First-principles data

Formula & Symmetry & Case & Method & Bulk modulus [GPa] \\
\hline
Ba₄PbO₆ & #167 & - & r2SCAN & 80 \\
Zn₂Si₂SbAs₃ & #5 & - & r2SCAN+rVV10 & 73 \\
CoNiAl2 & P4/mmm & - & r2SCAN & 178 \\
La₂MgCo₂ & #65 & - & r2SCAN & 44 \\
Zr8N5 & C2/m & - & r2SCAN & 193 \\
VMnP₂ & #26 & spin polarization neglected & r2SCAN & 193 \\
CaV₃O₈ & #11 & - & r2SCAN+U & 61 \\
TmTi₂Pd₉ & #123 & - & r2SCAN & 178 \\
double perovskite La₂NiIrO₆ & - & - & r2SCAN+U & 172 \\
SmPd5As & P4/mmm & - & r2SCAN & 141 \\
HfNb₃C₄ & #166 & - & r2SCAN & 295 \\
LaIrIn₄ & #51 & - & r2SCAN & 84 \\